DFT results

According to HISS, a Si dangling bond (backed by three Si) with added F near the interface of nitrided SiO2 on Si(001) (at a depth of 1.4 Å in the Si from interface 1) (remark: one site in one model; shallow levels aren't counted; a lower structure may be missing) has a Fermi-level-independent charge state within the band gap of Si of 0.00 e.